Calculated properties

Task: estimate the HISS result for interstitial Ga near the interface of amorphous SiO2 on amorphous InGaZnO4 (model 2) (2.3 Å into the amorphous SiO2 from interface 2, bonded to 5 O at charge +3, bonded to 1 O at charge +1) (remark: one site in one model; one charge is only metastable; not converged with the cell's size; an unsure charge correction; its depth differs with its charge; the same calculation in HSE06 missed its lab check).
Answer: (+3/+2) charge transition level above the a-InGaZnO4 VBM 4.53 eV